When adsorbed HCOOH on Rh(111) with preadsorbed F at 9.9 atoms/nm² (1.01 nm² cell) is calculated with rev-vdW-DF2, the net adsorbate charge (Bader partitioning of the electron density) is 0.19 e, the adsorption-induced work function shift Δφ is -0.79 eV and the top harmonic vibrational frequency of the adsorbed species is 3020 cm-1.

When NH2 on Ru(10-15) precovered with 1.8 ethylbenzene molecules per nm² (1.69 nm² cell, PhEt: ethylbenzene) is calculated with rev-vdW-DF2, the net adsorbate charge (Bader partitioning of the electron density) is -0.38 e, the adsorption-induced work function shift Δφ is -0.11 eV and the top harmonic vibrational frequency of the adsorbed species is 3422 cm-1.

We ran rev-vdW-DF2 on CH3CH2I adsorbed on Ir(111) precovered with 7.8 Cl per nm² (1.03 nm² cell) (remark: the search may have missed a lower arrangement of the layer) and found that its net adsorbate charge (Bader partitioning of the electron density) is 0.39 e, its adsorption-induced work function shift Δφ is -0.90 eV and its top harmonic vibrational frequency of the adsorbed species is 3078 cm-1.